Computed values

compound; symmetry; case; theory; remark; total energy with respect to the Amm2-ordered phase [meV per atom]
Yb3Ag2HgGe3; Ima2; -; MS-PBEl; doubtful: it includes the strain energy of another functional's geometry; 4.091
In3GaP2As2; C2, #5; -; DFT (PBEsol); -; -0.665
Mg2ZnAl; P2_1/m, #11; P21/m site ordering, fraction of unlike pairs = 0%; MACE-MPA-0 (machine-learned potential); -; 7.894
HfSi3C4; Amm2, #38; Pm ordering; GFN1-xTB (tight binding); -; 0.009
ScAl3N4; Amm2, #38; C2 ordering; revTPSS; doubtful: it includes the strain energy of another functional's geometry; 0.001
B2PN; P-6m2, #187; Pmm2 site ordering, fraction of unlike pairs = 0%; RPA@r2SCAN; -; 410.4
Sr3Pd3Ga2Sn; Cm, #8; -; hybrid DFT (HSE06); doubtful: it includes the strain energy of another functional's geometry; -7.892
Zr2IClBr4; Cm, #8; Cm site ordering, fraction of unlike pairs = 67%; rev-vdW-DF2; doubtful: it relaxed to a cell whose proportions differ from the given one's by over 8%; 1.375